We ran DFT-PBEsol on a two-dimensional structure of BiSb3Se2Te4 (+0.5% uniaxial strain along a shortest lattice vector) and found that its E(ε) − E(0) is 0.147 meV per atom and its uniaxial stress (tension positive) is 0.320 N/m.
We ran PET-OMat-S (machine-learned potential) on SbNi2AlO6 (R3) (+1% biaxial strain in the (0001) plane) and found that its E(ε) − E(0) is 2.510 meV per atom and its average in-plane stress (tensile positive) is 3.822 GPa.
When a two-dimensional structure of MoS2 (+0.5% biaxial strain in its plane) is calculated with rev-vdW-DF2, the E(ε) − E(0) is 0.788 meV per atom and the mean normal membrane stress (tension positive) is 0.858 N/m.
We ran DFT-PBEsol on a two-dimensional structure of CdGeI6 (-0.8% biaxial strain in its plane) and found that its E(ε) − E(0) is 0.592 meV per atom and its mean normal membrane stress (tension positive) is -0.194 N/m.
When CoCu (P-6m2) (+2.25% biaxial strain in the (10-10) plane) is calculated with MEAM (force field), the E(ε) − E(0) is 9.821 meV per atom and the average in-plane stress (tensile positive) is 5.798 GPa.
When alpha-GeTe (R3m) (-1% biaxial strain in the (0001) plane) is calculated with DFT-PBEsol, the E(ε) − E(0) is 1.862 meV per atom and the average in-plane stress (tensile positive) is -1.057 GPa.
We ran DFT (LDA) on zinc-blende AlAs (F-43m) (-4.5% biaxial strain in the (110) plane, other dimensions held) and found that its E(ε) − E(0) is 55.65 meV per atom and its average in-plane stress (tensile positive) is -9.661 GPa.
We ran Stillinger-Weber (force field) on ordered Hg0.4Zn0.6Se0.2Te0.8 (Imm2) (+3% biaxial strain in the (001) plane, other dimensions held) and found that its E(ε) − E(0) is 17.56 meV per atom and its average in-plane stress (tensile positive) is 3.103 GPa.